{"formula": "amorphous SiO2 surface with OH at an areal density of 4.1 nm⁻²", "case": "surface O atom (bonded to Si, and to Sn of the adsorbate; 0.4 Å below the adsorbate-free surface's top heavy atom) beside reacted Sn(NMe2)4 (turned into C8H25N4Sn (with H from the slab, on O)), coverage 0.69 × 10¹⁴ cm⁻²", "xc": "HSE06 ΔSCF on r²SCAN+rVV10 geometries", "remark": "its lab check passed, but had no case like this; one small patch, and a learned potential made the glass; the surface is metastable, as it has a lower form; other products may be lower", "core-level O 1s binding energy (from the vacuum level of the adsorbate-free surface, calibrated to one measured line) [eV]": 536.37, "core-level O 1s binding-energy shift (relative to the substrate's own line) [eV]": -1.80}